According to r2SCAN, the La_Zn defect in zinc(II) selenide has a QTAIM charge of the La atom with the defect in the +1 charge state of 1.80 e.

At the LAK level, La on Ti's site in a stack of monoclinic HfO2(010) between TiN(001) electrodes with 3.7 more O per nm² (in the electrode's outer plane at interface 1, at a site bonded to 5 N + 1 O, 9.4×10¹³ per cm²) (remark: one site in one model) shows a charge state of the La atom by Bader charge partitioning of 1.94 e.

According to r2SCAN, the La_Zr defect in hafnium zirconate (space group P21, monoclinic) (atomically ordered alloy) has a QTAIM charge of the La atom with the defect in the +1 charge state of 2.13 e and a QTAIM charge of the La atom with the defect in the -1 charge state of 2.14 e.

According to r²SCAN+rVV10, the La_Zn defect in zinc telluride has a QTAIM charge of the La atom with the defect in the +1 charge state of 1.67 e.

At the r2SCAN level, the La_Ba defect in tetragonal perovskite barium titanium oxide (remark: the perfect host is probably unstable at 0 K) shows a QTAIM charge of the La atom with the defect in the +1 charge state of 2.20 e.

At the r²SCAN+rVV10 level, the La_W defect in 2H-tungsten disulphide (remark: this charge state isn't settled) shows a QTAIM charge of the La atom with the defect in the 0 charge state of 1.56 e and a QTAIM charge of the La atom with the defect in the -1 charge state of 1.53 e.

According to r2SCAN, the La_B defect in boron nitride (space group F-43m, cubic) has a QTAIM charge of the La atom with the defect in the +2 charge state of 1.90 e, a QTAIM charge of the La atom with the defect in the +1 charge state of 1.82 e and a QTAIM charge of the La atom with the defect in the 0 charge state of 1.76 e.

At the r2SCAN level, the La_Ca defect in alpha-calcium difluoride (remark: this charge state isn't settled) shows a QTAIM charge of the La atom with the defect in the 0 charge state of 1.84 e, a QTAIM charge of the La atom with the defect in the -1 charge state of 1.27 e and a QTAIM charge of the La atom with the defect in the -2 charge state of 0.82 e.

At the r2SCAN level, the La_Hf defect in zircon-type hafnium orthosilicate (remark: this charge state isn't settled) shows a QTAIM charge of the La atom with the defect in the +1 charge state of 2.21 e.

According to r²SCAN+rVV10, a top La atom (originally bonded to 8 Cl) carrying 2 CO on LaCl3(10-10) surface (lateral cell area of 1.96 nm²) (remark: a state may be metastable) has a Bader charge q of the lanthanum atom of 2.16 e, a combined Bader charge of the ligands of 0.00 e, a displacement of the La atom toward the vacuum of 0.25 angstrom, a shortest bond length between the La atom and the surface of 2.89 angstrom and a Nb(La–surface), remaining of 8.

According to r²SCAN+rVV10, the La_Ge defect in alpha-germanium monoselenide (space group Pnma, orthorhombic) has a QTAIM charge of the La atom with the defect in the +1 charge state of 1.78 e.

According to r2SCAN, the La_Zr defect in m-zirconium oxide has a QTAIM charge of the La atom with the defect in the +1 charge state of 2.13 e and a QTAIM charge of the La atom with the defect in the -1 charge state of 2.13 e.